DFT results

a Cs5CuSb2(11-20) slab (#166) (d_slab = 6.3 Å) was studied in r2SCAN, where its calculated band gap equals 0.4 eV.

Ga6Al4As5P3Sb2 (C2) was studied in GW (G₀W₀@r2SCAN), where its calculated band gap equals 1.6 eV.

Within HSE06, a NiAu2Sn4(110) slab (#12) (d_slab = 7.7 Å) is found to have a calculated band gap of 0.0 eV.

Within HSE06, a K2IrBr6(001) slab (#12) (d_slab = 17.8 Å) (remark: doubtful) is found to have a calculated band gap of 0.8 eV.